Relaxed structures from a DFT study of the aqueous equilibrium [Sr(C2H3O2)(H2O)8]⁺ ⇌ [Sr(C2H3O2)(OH)(H2O)6] + H2O + H⁺; ligand, in any protonation state: acetate

They can include metastable forms and fragments. Learned potentials proposed many of the starting structures.

A dissolved species (2 C, 16 H, 9 O and 1 Sr atoms, singlet), relaxed in B3LYP-D4 in a continuum of water:
28
pbc="F F F"
Sr 0.088 -0.169 0.286
O 1.588 -0.751 -1.78
C 0.751 -1.573 -2.266
C 1.085 -2.287 -3.559
O -0.346 -1.833 -1.68
H 0.174 -2.577 -4.101
H 1.639 -3.208 -3.308
H 1.73 -1.668 -4.198
O -0.538 -2.357 1.561
O -1.328 2.621 1.001
O 1.251 2.253 0.493
O 2.332 -0.889 1.398
O -0.964 1.616 -1.438
O -0.302 0.897 2.738
O -2.525 0.265 0.756
H 0.478 1.239 3.198
H 0.353 2.649 0.69
H -1.756 3.46 1.221
H -2.876 -0.078 1.591
H -1.788 1.367 -1.883
H 3.175 -0.575 1.036
H -0.795 -2.33 2.495
H -2.318 1.23 0.928
H 1.546 2.676 -0.327
H 2.448 -0.857 2.36
H -1.24 2.184 -0.663
H -1.143 -2.997 1.155
H -0.723 1.692 2.297
